crystal, symmetry, functional, result
Cu2MnGa, P4/nmm, r2SCAN+rVV10, formation energy -0.12 eV/atom
Ca4MgCdP4, Cm, DFT-HSE06, net magnetization 0.00 Bohr magnetons per atom
TaWC2, R-3m, DFT-PBE, mass per unit volume 14.90 g/cm³; ΔE vs. competing phases 209 meV atom⁻¹; cohesion energy 8.22 eV/atom; DOS at E_F 0.39 per eV per atom
NaTl3Se4, I422, DFT-r2SCAN, ion-clamped dielectric constant (r²SCAN) 9.36